Calculated properties

rev-vdW-DF2 predicts that the reaction Ni(dmap)2* → Ni(dmap)* + dmap* on Al/Ni-terminated NiAl(110) precovered with 1.8 CH3CH(CH2)CH3 per nm² (1.64 nm² cell, dmap: 1-dimethylamino-2-propoxide) (remark: this method missed its lab check on clean surfaces' barriers; the path may rise further; any barrier to entering the layer is left out; only an estimate, as no saddle converged; DFT didn't follow the whole path) has an energy of the transition state relative to the gas-phase reactant of -1.86 eV.

RPBE//rev-vdW-DF2 gives the reaction CH3OH* → CH2OH* + H* on Ru(0001) precovered with 1.3 cod per nm² (1.59 nm² cell, cod: 1,5-cyclooctadiene) (remark: any barrier to entering the layer is left out) an energy of the transition state relative to the gas-phase reactant of 0.99 eV.

RPBE//rev-vdW-DF2 predicts that the decomposition of SiH2I2* to SiH2I* + I* over silicon-terminated tetragonal MoSi2(112) with preadsorbed chlorine (8.1 atoms/nm²) (in-plane cell area 1.24 nm²) (remark: the layer has a lower arrangement that the search missed; the surface itself rearranges; the layer rearranges into a higher form than its reference, and a lower one may exist; may include a further rebuilding of the surface; the barrier may be too low, as DFT didn't follow the whole path) has an energy of the transition state relative to the gas-phase reactant of 3.10 eV.

rev-vdW-DF2 gives CH3OH* dissociation to CH2OH* + H* on Cl/Rh(211) with 5.6 Cl atoms/nm² (in-plane cell area 1.07 nm²) (remark: this method missed its lab check on clean surfaces' barriers; the barrier may be too high, as the path starts above the reactants' lowest state; any barrier to entering the layer is left out) an energy of the transition state relative to the gas-phase reactant of 0.04 eV.